Simulation summary

RhPb (space group P6/mmm) by r2SCAN => lightness in the CIE L*a*b* color space 81, CIELAB red-green coordinate a* -2, CIE b* 10, metric chroma C*_ab 10
Y₃Pt₂Ag intermetallic (space group Cmmm) by r2SCAN => V_zz(Ag) -2.91 ×10²¹ V/m², asymmetry parameter of the electric field gradient at Ag 0.72